| crystal | space group | functional | E$_{surf}$ [J/m2] |
|---|---|---|---|
| NaAsS$_2$(110) | P2$_1$/c | r2SCAN+rVV10 | 0.28 |